Simulation summary

According to rev-vdW-DF2, the band of the Si-O stretch of OH bonded to Si (the lower in wavenumber of 2 such; 6 modes per cell) at the reacting site before the step O-H* + Hf(NMe2)4 → O-Hf(NMe2)3* + HNMe2 on 4H-SiC(0001), with one OH on each top Si atom (1.0 nm² cell) (remark: not checked against measurements; an idealized termination) has an IR band intensity per simulation cell (electric field along the surface normal) of 2.4 km/mol. At the r2SCAN+rVV10 level, Re substituting for Mo next to O substituting for Te in free-standing single-layer 2H-MoTe2 (remark: not checked against measurements) shows a formation energy when neutral (from hcp Re, O2 gas, bcc Mo and solid Te) of -0.29 eV. According to CCSD(T)//ωB97X-D3(BJ), the gas-phase abstraction pathway from Al(CH3)3 + CF3 to Al(CH2)(CH3)2 + CHF3 has a reaction enthalpy ΔH_r (298 K) of -38.9 kJ mol⁻¹. According to DFT (r2SCAN), a periodically ordered alloy containing 1 Sc_Mo per 16 Mo lattice sites in Mo (Im-3m) (neutral Mo15Sc cell of symmetry Pm-3m, in tension along [100], other stresses relaxed) has an elastic strain energy per atom under a tensile strain of 13.9% of 245.4 meV atom⁻¹, an elastic strain energy per atom under a tensile strain of 15% of 274.7 meV atom⁻¹, an elastic strain energy per atom under a tensile strain of 16.2% of 307.0 meV atom⁻¹ and an elastic strain energy per atom under a tensile strain of 17.5% of 338.4 meV atom⁻¹. According to harmonic transition-state theory on optB88-vdW//rev-vdW-DF2, the reaction HCOOH* → COOH* + H* on Ir(111) precovered with 3.9 CO per nm² (1.03 nm² cell) (remark: the same calculation in rev-vdW-DF2 missed its lab check on clean surfaces' barriers) has a log₁₀ of the forward rate constant k_f (s⁻¹) at 200 °C of 4.3, a log₁₀ of the forward rate constant k_f (s⁻¹) at 300 °C of 5.8, a log₁₀ of the forward rate constant k_f (s⁻¹) at 400 °C of 6.8 and a log10 of the reverse reaction rate per site in s⁻¹ at unit coverages and 300 °C of 2.2. According to binary-encounter-Bethe (BEB) theory on G0W0 levels//ωB97X-D3(BJ), gaseous TiMeCl2 (name: dichloro(methyl)titanium) (remark: not checked against measurements) has a total electron-impact ionization cross section Q_ion(10 eV) of 0.0426 Å², a total electron-impact ionization cross section Q_ion(12 eV) of 0.272 Å², a total electron-impact ionization cross section Q_ion(15 eV) of 2.13 Å², a total electron-impact ionization cross section Q_ion(20 eV) of 5.56 Å², a total electron-impact ionization cross section Q_ion(30 eV) of 9.93 Å² and a total electron-impact ionization cross section Q_ion(50 eV) of 13.2 Å². At the r2SCAN with HSE06 band edges level, Pt_i in Al3GaP4 (P-43m) (an ordered alloy) (remark: a lower state may be missing) shows a zero-phonon energy for electron capture at a centre of charge +1 of 1.73 eV, a Franck-Condon shift d_FC for capture of an electron by a center of charge +1 of 0.37 eV and a FWHM at 300 K of the luminescence from electron capture by a centre of charge +1 of 0.34 eV. At the transition-state theory on r2SCAN+rVV10 level, the reaction Si-O + HCl → Si-Cl + H-O of one molecule with one Si-O bond in a-SiOₓ (x = 1.5, Si44O66 model) (at one 1.66 Å bond picked for a low transition state, with the attacked Si bonded to 3 O and 1 Si, and the leaving O to 2 Si at an angle of 121° to the bond) (remark: not checked against measurements; the glass is a bond-switching model; rough, as the saddle's unstable mode wasn't resolved; a higher saddle may lie on the way; no tunnelling or back reaction) shows a log10 of the pre-exponential factor in s⁻¹ at 25 °C, including the zero-point contribution of 11.3, a log10 of the reaction rate constant k in s⁻¹ at 400 °C, starting from the molecular precursor state beside the bond of 8.1, a log10 of the rate in s⁻¹, normalized per bond, at the equilibrium gas loading for 1 bar and 400 °C of 1.2, a log10 of the pre-exponential factor in s⁻¹ at 400 °C, including the zero-point contribution of 12.1, a log10 of the reaction rate constant k in s⁻¹ at 900 °C, starting from the molecular precursor state beside the bond of 10.0 and a log10 of the rate in s⁻¹, normalized per bond, at the equilibrium gas loading for 1 bar and 900 °C of 3.1. According to hybrid DFT (HSE06), Y on Al's site next to a vacancy of Al in wurtzite AlN (P63mc) (charge 0, spin 3/2, about Cs symmetry, nucleus: N with 3 Al at 1.87 to 1.90 Å and 1 Y at 2.61 Å, 3.46 Å from the atom with the most spin) has a spin-up minus spin-down p occupation in the atom's PAW sphere of 0.133 electrons. According to LAK on r2SCAN geometries, an In atom (with a share of the trapped electrons; neighbours O at 2.12, 2.15, 2.18, 2.22 and 2.61 Å; nearest metal Ga at 2.61 Å; 3.73 Å from the defect) at interstitial H (charge -1; as a hydroxyl; nearest metals Ga at 2.3 Å, In at 2.4 Å, Ga at 2.6 Å, In at 2.6 Å and In at 3.4 Å) in amorphous In-Ga oxide (In:Ga = 3:1) (remark: such values missed their lab check, which had only other elements; a learned potential made the glass; it may ionize in a larger cell; metals trap two of the electrons, and in HSE06 such forms are almost never as stable as charge +1) has a ¹¹⁵In quadrupole coupling C_Q (eQV_zz/h) of 296 MHz and an EFG asymmetry parameter η of 0.89. According to r2SCAN+rVV10, the reaction Si-O-H* + SiH3(NiPr2) → Si-O-SiH3* + HNiPr2 (next cycle's ligand exchange; following O-H* + SiCl4 → O-SiCl3* + HCl and then O-SiCl3* + H2O → O-SiCl2(OH)* + HCl and then O-SiCl2(OH)* + H2O → O-SiCl(OH)2* + HCl and then O-SiCl(OH)2* + H2O → O-Si(OH)3* + HCl; the grafted Si is bonded to one O of the surface) on (101)-oriented alpha-cristobalite SiO2 with a silanol number of 4.9 OH/nm2 (all single silanols) (1.63 nm² cell) has a ZPE contribution to the adsorption energy of the intact reactant of 0.00 eV and a zero-point energy correction to the reaction energy (separated reactants to separated products) of 0.01 eV. According to r2SCAN on HSE06 geometries, N on O's site next to a vacancy of Y in cubic Y2O3 (Ia-3) (charge 0, spin 1, on the Y site with 6 O at a mean 2.28 Å, about C1 symmetry, nucleus: Y with 5 O at 2.16 to 2.29 Å and 1 N at 2.70 Å, 2.7 Å from the atom with the most spin) (remark: the isotropic part lacks core polarization) has an isotropic HFCC of ⁸⁹Y of -5.85 MHz and a ⁸⁹Y uniaxial hyperfine constant (A∥ − a_iso)/2 of -1.25 MHz.